Calculated properties

formula	space group	functional	result
In₂Mg₈Sb	C2/m	DFT (r2SCAN)	average volume per atom 22.6 Å3/atom
ZnAuCuNb	P4mm	DFT (r2SCAN)	total DOS at the Fermi energy calculated with SOC 0.65 per eV per atom
InNa₆Cl₈	Fm-3m	DFT (r2SCAN)	average volume per atom 23.9 Å3/atom
RhNiNb₆	Pm-3	DFT (r2SCAN)	Drude plasma energy ħΩ_p 2.78 eV; rms Fermi velocity ⟨v_F²⟩^(1/2) 2.49 ×10⁵ m/s; ρ_0 × λ 18.5 ×10⁻¹⁶ Ω m²